Simulation summary

Q: What does ωB97M-V//ωB97X-D3(BJ) give for the gas-phase electron-impact dissociative ionization PtOF$_{2}$ + e⁻ → O⁺ + PtF$_{2}$ + 2e⁻ (remark: not checked against measurements)?
A: The E$_{th}$ (thermochemical, 0 K) is 16.04 eV.

Task: estimate the r²SCAN result for Si$_{3}$Ge in the P-4m2 structure with 1.56% substitution of Ge by Al (1.9×10²⁰ cm⁻³) (ordered alloy host, periodically repeated neutral impurities of -42m point symmetry, r2SCAN lattice of the dopant-free host) (remark: not checked against measurements).
Answer: ⟨d$_{NN}$⟩ around Al 2.417 Å, displacement of the Al atom from its ideal lattice site 0.00 Å and average nearest-neighbor distance of the replaced atom in the undoped crystal 2.396 Å

Task: estimate the RPBE//r2SCAN+rVV10 result for the removal of one surface atom as IrCl3(g) on initially bare Ir(111), after adsorbing 15.7 Cl per nm² (0.76 nm² cell) (remark: not checked against measurements; a rebuilt layer, which a real surface needn't reach; an upper bound).
Answer: energy required for removal at the least strongly held site found, any ligands being taken from the surface 1.32 eV

Q: What does ωB97X-D3(BJ) give for gaseous Bi(NMe2)2⁻ (singlet, anion of: bis(dimethylamido)bismuth)?
A: The zero-point energy is 4.385 eV.

Q: What does HSE06 give for B2 RuAl in No. 221 (remark: not checked against measurements; this method has a lower state, which isn't used)?
A: The ρλ at constant λ is 5.80 ×10⁻¹⁶ Ω m².

Task: estimate the rev-vdW-DF2 result for the band of the C-O stretch of CO bonded to Mo (the higher in wavenumber of 2 such; one mode per cell) at the reacting site after the step Mo(CO)6 → Mo(CO)5* + CO on hydroxylated monoclinic HfO2(-111), with 2.3 terminal OH and 2.3 bridging OH per nm² (1.3 nm² cell) (remark: the product may have lower forms).
Answer: average length of the stretching bonds 1.154 Å

Q: What does ωB97M-V//ωB97X-D3(BJ) give for the gas-phase dissociative electron attachment e⁻ + GaH2(OtBu) → GaH(OtBu)⁻ + H (remark: not checked against measurements)?
A: The E$_{th}$ (thermochemical, 0 K) is 1.77 eV.

Q: What does r2SCAN-D4//ωB97X-D3(BJ) give for the gas-phase ion-pair formation e⁻ + Ir(CO)(NH3) → Ir(NH3)⁻ (as loosely held pieces) + CO⁺ + e⁻ (remark: not checked against measurements)?
A: The E$_{th}$ (thermochemical, 0 K) is 16.85 eV.

Task: estimate the PBEsol result for Ir_2/(2×2)-O/Ru(0001) (θ_O = 0.25 ML, O at hcp sites) (lowest-energy isomer located, incl. any surface reaction) (remark: the same calculation in r2SCAN+rVV10 missed its lab check; it reacts with the surface, and a lower structure may well be missing).
Answer: energy gain per atom on clustering of isolated adatoms (positive if clustering is favourable) 1.00 eV, energy per atom relative to the bulk metal 1.63 eV and mean adsorption energy per atom relative to free atoms (positive = exothermic) 6.74 eV

Q: What does ωB97M-V//ωB97X-D3(BJ) give for gaseous CrO2Br2 (name: dibromodioxochromium) (remark: not checked against measurements; unsure, as CCSD(T) disagrees; the double hybrid and the other functionals disagree)?
A: The adiabatic ionization energy (rearranged cation) is 10.64 eV, the vertical electron affinity (VEA) is 3.79 eV, the EA_adiab is 4.25 eV and the vertical detachment energy of the anion is 4.63 eV.

Task: estimate the PBEsol result for vacancy-mediated calcium diffusion on the indium sublattice in c-In$_{2}$O$_{3}$ (path: the lowest for long-range travel, charge -4) (remark: the pair may not be bound; a rival form or path lies close; not checked against measurements).
Answer: volume of migration, defined as +∂E$_{m}$/∂p -0.6 Å^3, rate of change of the diffusion barrier with equibiaxial tensile strain in the (001) plane, lowest value over orientations -57 meV/%, highest slope of migration energy vs. tensile biaxial strain in the (001) plane among hop orientations 98 meV/%, smallest signed change in migration barrier per unit tensile strain over all orientations, uniaxial stress along [110] -35 meV/% and (∂E$_{m}$/∂ε)_max over orientations, uniaxial stress along [110], tension positive 91 meV/%

Task: estimate the r²SCAN result for the asymmetric 35.4° grain boundary (1 -4 1)/(-11 -4 5) (Σ27) in fcc Rh (remark: not checked against measurements).
Answer: grain boundary energy (γ$_{gb}$) 1.65 J m⁻²